Computed values

PET-OMAD-S (machine-learned potential) run on ordered Cd₀.₅Zn₀.₅S in R3m, no. 160, -2% biaxial strain in the (0001) plane finished: strain energy Es = 6.251 meV per atom, mean in-plane stress (negative in compression) = -2.349 GPa
DFT-PBEsol run on Sc₆GaN₇ in Immm, no. 71, +1% biaxial strain in the (100) plane, other dimensions held finished: strain energy Es = 3.331 meV per atom, mean in-plane stress (negative in compression) = 5.069 GPa
rev-vdW-DF2 run on SnSSe in P3m1, no. 156, +1.2% biaxial strain in the (0001) plane finished: strain energy Es = 2.535 meV per atom, mean in-plane stress (negative in compression) = 1.378 GPa
MACE-MPA-0 (machine-learned potential) run on LiAgTa2O6 in R3, -3% biaxial strain in the (0001) plane, other dimensions held finished: strain energy Es = 21.73 meV per atom, mean in-plane stress (negative in compression) = -10.79 GPa
PET-MAD-S 1.6 (machine-learned potential) run on SnGe₇Si₄ in P3m1, no. 156, +3% biaxial strain in the (0001) plane finished: strain energy Es = 19.18 meV per atom, mean in-plane stress (negative in compression) = 4.275 GPa
GFN1-xTB (tight binding) run on Pb₅SnSe₆ in P2/m, no. 10, +1.6% biaxial strain in the (010) plane finished: strain energy Es = 7.010 meV per atom, mean in-plane stress (negative in compression) = 2.709 GPa
rigid-ion Morse (force field) run on baddeleyite (ZrO₂), -2% uniaxial strain along [001] finished: strain energy Es = 2.846 meV per atom, σ (uniaxial, tension positive) = -4.095 GPa
DFT-PBEsol run on ScZnAlO4 in R3m, -2% biaxial strain in the (0001) plane finished: strain energy Es = 8.881 meV per atom, mean in-plane stress (negative in compression) = -6.853 GPa